DFT results

Compound & Symmetry & System & Functional & Result \\
\hline
Sn4S5Se3 & Cm & - & DFT (PBEsol) & unit-cell edge length a 12.84 angstrom; length of lattice vector b 7.422 angstrom; c-axis length 7.474 angstrom; mass density 4.956 g/cc; nearest-neighbor distance averaged over all atoms 2.607 angstrom; angle β between the conventional lattice vectors a and c 124.9 ° \\
Hf2Zr5CN6 & Cm & +2.4% biaxial strain in the (001) plane & DFT (PBEsol) & unit-cell edge length a 14.39 angstrom; length of lattice vector b 3.295 angstrom; c-axis length 7.795 angstrom; mass density 8.850 g/cc; nearest-neighbor distance averaged over all atoms 2.268 angstrom; minimum first-shell distance around Zr 2.273 angstrom \\